Calculated properties

When Al3Ta2Y4C3 (#15) is calculated with r2SCAN meta-GGA, the DOS(E_F) is 0.33 per eV per atom. We ran r2SCAN meta-GGA on Pd3Nd2Ge5 (#72) and found that its DOS(E_F) is 0.29 per eV per atom. We ran r2SCAN meta-GGA on MgRuSi (I4mm) and found that its DOS(E_F) is 0.084 per eV per atom. We ran r2SCAN meta-GGA on In3MnLa3Ge2 (#189) and found that its DOS(E_F) is 0.35 per eV per atom.